Simulation summary

A neutral vacancy on the Fe sublattice (site 2 of 2) in GaFe₆Mn [P6̄m2] (24 atoms/cell) was studied in HSE06, where its DOS near EF (about ±0.4 eV) equals 0.392 states/eV per atom, its spin polarization near EF equals -36.30 %, its M_tot per cell equals 61.49 μB and its maximum atom-resolved spin moment equals 4.092 μB.